First-principles data

optB88-vdW//rev-vdW-DF2 gives the surface reaction SiH2I2* → SiH2I* + I* over MnP-structured RhSi(011), Si-terminated, axes b < a < c, with a preadsorbed Cl density of 8.8 per nm² (1.58 nm² cell) (remark: not checked against measurements) a reaction energy relative to isolated adsorbed species, without coadsorbate interactions of -0.88 eV.